Simulation summary

1. tetragonal CuNi2FeN (space group P4/mmm): r²SCAN formation energy -0.04 eV per atom